According to RPBE//r2SCAN+rVV10, the reaction Al* + 3 F* → Al vacancy + AlF3(g) at a top Al atom (originally bonded to 2 O and 2 F) on amorphous Al2O3 with 7.2 F per nm² (1.11 nm² cell) (remark: not checked against measurements; one patch of a glass that a learned potential made; the surface is metastable, as it has a lower form) has a desorption energy of the volatile etch product of 1.75 eV.